orthorhombic Pr6N3S4Br(1 0 2) surface in Pnma, orthorhombic, S-terminated, with 2 Pr beneath; r2SCAN meta-GGA; Δz of surface S (positive away from the slab center): 0.07 Å
RuSb in Pnma, (101) surface, ending in Sb over Ru2Sb; r2SCAN meta-GGA; Δz of surface Sb (positive away from the slab center): -0.08 Å
indium β-alumina (InAl11O17), (10-10) slab, terminated by In (out of InAl6O3), with half a layer of O, Al6O3 (out of InAl6O3) and 2 O beneath; r2SCAN meta-GGA; Δz of surface In (positive away from the slab center): 0.25 Å
orthorhombic Sr3CaCu4O8(0 1 0) surface in Pmmm, orthorhombic, terminated by half a layer of Cu4O4, with Sr3CaO4 beneath; r2SCAN meta-GGA; Δz of surface Cu (positive away from the slab center): -0.09 Å
orthorhombic La2Ti2O7 (lanthanum dititanate) in Cmc21, orthorhombic, (0 1 0) slab, O-terminated, with LaO beneath; r2SCAN meta-GGA; Δz of surface O (positive away from the slab center): -0.06 Å
double perovskite Sr2LuIrO6(1 0 -1) surface, O-terminated, with O and O beneath; r2SCAN meta-GGA; Δz of surface O (positive away from the slab center): -0.36 Å
tetragonal Ca5Ag4Zn(1 1 0) surface in P4/mmm, tetragonal, Ca5Ag4Zn-terminated, with Ca5Ag4Zn beneath; r2SCAN meta-GGA; Δz of surface Ag (positive away from the slab center): -0.31 Å; Δz of surface Zn (positive away from the slab center): -0.22 Å; Δz of surface Ca (positive away from the slab center): 0.10 Å
orthorhombic ScPtSi(1 0 0) surface in Pnma, orthorhombic, terminated by half a layer of Sc, with PtSi beneath; r2SCAN meta-GGA; Δz of surface Sc (positive away from the slab center): -0.35 Å
orthorhombic Ca2ScGaTe5(0 1 0) surface in Cmc21, orthorhombic, Te-terminated, with Te beneath; r2SCAN+rVV10; Δz of surface Te (positive away from the slab center): -0.10 Å
CaZnO2 in Pnma, (001) surface, ending in O over Zn; r2SCAN meta-GGA; Δz of surface O (positive away from the slab center): -0.15 Å
tetragonal ScTi2Cu4(1 1 0) surface in I4/mmm, tetragonal, ScTi2Cu4-terminated, with ScTi2Cu4 beneath; r2SCAN meta-GGA; Δz of surface Sc (positive away from the slab center): 0.28 Å; Δz of surface Ti (positive away from the slab center): -0.21 Å; Δz of surface Cu (positive away from the slab center): -0.07 Å
kagome CoSn(10-10) surface, terminated by half a layer of CoSn, with Sn beneath; r2SCAN meta-GGA; Δz of surface Co (positive away from the slab center): -0.16 Å; Δz of surface Sn (positive away from the slab center): 0.01 Å